Calculated properties

YGaF6(001) slab [No. 225], 8.1 Å film by HSE06 => ionization potential (IP) 10.62 eV
Ge2SeTe, isolated sheet, under +0.75% of biaxial strain in its plane by LDA (remark: doubtful) => ionization potential (IP) 4.50 eV
HgZn2SSe2(010) slab [No. 44], 8.1 Å film by MS1 => ionization potential (IP) 5.43 eV
SrBeSbH(11-20) slab [No. 156], 16.8 Å film by r²SCAN => ionization potential (IP) 4.35 eV